Crystal & System & Method & Remark & Result \\
\hline
AlMe2Cl adsorbed on Ir(111), with a quarter layer of O in fcc hollows (2×2) & coverage 0.98 × 10¹⁴ cm⁻², molecular state & r2SCAN+rVV10 & at best metastable, as a reacted form is lower in r2SCAN+rVV10 & slab deformation energy 0.23 eV; adsorbate distortion energy 0.72 eV; interaction energy between the deformed adsorbate and the deformed surface -3.12 eV; ΔE_c,nl on adsorption (nonlocal dispersion term) -0.52 eV \\
slab model of the orthorhombic Pca21 ZrO2 (111) surface (free-standing, 8 cation layers) & c-axis polarization, per 46 Å² cell: 1 extra OH⁻ on the positive side, 1 extra H⁺ on the negative side & r2SCAN+rVV10 & not checked against measurements & E_surf (mean of both faces, relative to the crystal and free H2O at 0 K) 1.17 J m⁻²; excess energy over the bulk monoclinic (P21/c) polymorph and free H2O molecules at 0 K 243.1 meV per cation; energy of the parent bulk crystal relative to the bulk monoclinic (P21/c) phase 34.8 meV per cation; H2O adsorption energy per pair of charges placed on the faces, relative to the clean slab (negative if exothermic) -2.934 eV \\
Mg at the Σ17 (530)/[001] STGB of body-centered cubic Mo & A = 0.87 nm² per solute & PBEsol & the same calculation in r2SCAN missed its lab check & segregation energy at the most stable site, relative to a substitutional site in bulk Mo (negative = favorable segregation) -0.29 eV \\
bare, unpassivated (001) surface of the C54 polymorph of TiSi2 & surface Ti atom (bonded to 8 Si, and to C of the adsorbate; 0.1 Å above the adsorbate-free surface's top heavy atom) beside intact adsorbed HfCp(NMe2)3, coverage 0.64 × 10¹⁴ cm⁻² & PBEsol ΔSCF on r2SCAN+rVV10 geometries & its lab check passed, but had no case like this; the thin slab distorts; the surface is metastable, as it has a lower form; partly dissociated, with a bond stretched by over 18% & Ti 2p3/2 binding energy shift relative to the substrate peak 0.56 eV \\
oxygen at the commensurate interface between Cu(111) and the Ta-terminated (0001) surface of trigonal Ta2N & area per solute 0.72 nm², supercell with 13:9 surface cells, rotation angle 13.9°, in-plane strains in Ta2N of -1.2% and -1.2% & r2SCAN & not checked against measurements; an idealized interface, with no sites tried inside the Ta2N & solute binding energy at the most stable site relative to an interstitial site in bulk Cu, negative if bound -2.54 eV \\
isolated K⁰–Tl⁰ atom pair & lowest-energy state found, zero impact parameter, as a function of c.m. collision energy & scalar-relativistic CCSD(T) & not checked against measurements & classical turning point at 300 eV 0.881 angstrom; classical turning point at 1000 eV 0.637 angstrom; classical turning point at 3000 eV 0.4468 angstrom \\
Nb(110)/w-AlN(0001)/Nb(110) capacitor in short circuit & 8 cation layers, mismatch taken up by straining the bcc Nb, abrupt interfaces, no domain walls & PBEsol on r2SCAN+rVV10 geometries & the same calculation in r2SCAN+rVV10 missed its lab check; includes any change in the interface's bonding & Φ_n(P away from electrode) − Φ_n(P toward electrode) -0.46 eV \\
one Fe atom on free-standing graphene with a six-atom hole (one ring) whose 6 rim atoms are replaced by N & where it lands & r2SCAN+rVV10 & the spin state depends on the k-mesh & Hirshfeld-partitioned spin magnetization on Fe 3.46 Bohr magnetons; total magnetic moment 3.03 Bohr magnetons \\
WSCl3 → WCl3 + S (gas phase) & - & B2GP-PLYP-D3(BJ)//ωB97X-D3(BJ) & not checked against measurements & bond dissociation energy (BDE) at 0 K 5.26 eV \\
a-InGaZnO4 (cooling rate 270 K/ps) & Zn atom (bonded to 4 O; 3.04 Å from the defect) at interstitial H (charge -1; as H on metal; nearest metals In at 1.7 Å, Zn at 3.0 Å, Ga at 3.2 Å, Zn at 3.4 Å and Zn at 3.5 Å) & HSE06 on r2SCAN geometries & such values missed their lab check; a learned potential made the glass; usually not the lowest form at this charge & ⁶⁷Zn quadrupolar coupling constant C_Q -20.9 MHz \\
N-for-O substitution in amorphous Ga-Zn oxide with 5 Ga to every 1 Zn & on a threefold-coordinated O site with Ga neighbors at 1.82, 1.84 and 1.95 Å in the pristine host & HSE06 & a learned potential made the glass; not checked against measurements, and a related check on crystals missed; the RPA puts such levels lower in energy; one site in one model; may include the glass's own relaxation; includes a lasting rearrangement of the glass & (−/+) thermodynamic transition level below the conduction band edge 0.78 eV \\
polar orthorhombic (Pca21) HfO2 with Y on 3.12% of the cation sites, Sc on 3.12% of the cation sites and compensating vacancies on 1.56% of the O sites & stress-free, one quasi-random Hf30YScO63 cell, uniform polarization reversal with the polar and spacer layers swapping roles & r2SCAN & not checked against measurements; another path to the same state is lower & polarisation switching barrier 73.1 meV per formula unit \\